First-principles data

With revPBE, we obtain for α-zinc molybdate a ΔEf of -1.74 eV atom⁻¹. Measurements on it find a formation enthalpy of -1139.7 kJ/mol.